DFT results

Q: What does r²SCAN+rVV10 give for Rb4Sm3NpS8 (R-3m)?
A: The in-plane (ab) electron effective mass is 0.50 m_0 and the effective mass of electrons along the crystallographic c axis is 0.74 m_0.

Task: estimate the r2SCAN meta-GGA result for Rb2NaHfOF5 (No. 107).
Answer: in-plane (ab) electron effective mass 0.53 m_0 and effective mass of electrons along the crystallographic c axis 0.49 m_0

Q: What does r²SCAN+U+rVV10 give for RbCrCl3 (No. 15)?
A: The effective electron mass in the b direction is 3.6 m_0 and the m_e* along a is 5.2 m_0.

Q: What does r²SCAN+U give for Li3CuFe2O6 (No. 12)?
A: The effective electron mass in the b direction is 1.9 m_0 and the effective mass m_n* for electrons 24° away from [101] is 6.7 m_0.